Crystal	Case	Theory	Remark	Result
MeOH adsorbed on a free sheet of graphene	coverage 0.77 per nm², intact	rev-vdW-DF2//r2SCAN+rVV10	-	adsorbate binding energy Eb (more negative = stronger binding) -0.19 eV
MoOF4 adsorbed on Mo(321)	-	rev-vdW-DF2	this method missed its lab check; some starts fell apart, so it may be short-lived	adsorption energy ΔE_ads (exothermic negative) -4.41 eV; formation energy w.r.t. Mo(s) + HF(g) + H2O(g) + H2(g) -5.66 eV
HI adsorbed on Si-terminated HfSi(210) (axes b < c < a)	-	RPBE//rev-vdW-DF2	the same calculation in rev-vdW-DF2 missed its lab check	adsorption energy ΔE_ads (exothermic negative) -0.27 eV
MgCp2 adsorbed on 4H-SiC(0001), with one OH on each top Si atom	non-dissociative adsorption, θ = 1.02 nm⁻²	rev-vdW-DF2//r2SCAN+rVV10	not checked against measurements; an idealized termination	adsorbate binding energy Eb (more negative = stronger binding) -0.42 eV
trimethyl(pyrrolidino)silane adsorbed on Si0.5Ge0.5(100)-(2×1), with one H on each dimer atom	non-dissociative adsorption, θ = 0.82 nm⁻²	RPBE-D3//r2SCAN+rVV10	not checked against measurements; one random arrangement of the alloy	adsorbate binding energy Eb (more negative = stronger binding) -0.53 eV
O3 on clean Cu(100)	non-dissociative adsorption, θ = 0.99 nm⁻²	rev-vdW-DF2	the same calculation in r2SCAN+rVV10 missed its lab check; at best metastable, as a reacted form is lower in r2SCAN+rVV10	adsorbate binding energy Eb (more negative = stronger binding) -3.11 eV
EtOH adsorbed on Si(111), with one H on each top Si atom	non-dissociative adsorption, θ = 0.87 nm⁻²	CCSD(T)-corrected RPA+rSE//r2SCAN+rVV10	not checked against measurements	adsorbate binding energy Eb (more negative = stronger binding) -0.20 eV
atomic Cl adsorbed on Si/Ti-terminated C54-TiSi2(131) (axes a < b < c)	-	optB88-vdW//rev-vdW-DF2	the same calculation in rev-vdW-DF2 missed its lab check	adsorption energy ΔE_ads (exothermic negative) -4.31 eV; formation energy with HCl(g) and H2(g) as reference states -2.11 eV